Computed values

compound, system, theory, remark, C_Q (e²qQ/h) of ¹⁷O [MHz]
amorphous InGaZnO4, "O atom (bonded to 3 In and 1 Zn; 2.37 Å from the defect) at interstitial H (charge -1; as H on metal; nearest metals Zn at 1.8 Å, In at 1.8 Å, In at 2.6 Å, In at 3.2 Å and Ga at 3.3 Å)", HSE06 on r²SCAN geometries, such values missed their lab check; a learned potential made the glass; usually not the lowest form at this charge; includes a lasting rearrangement of the glass, -3.37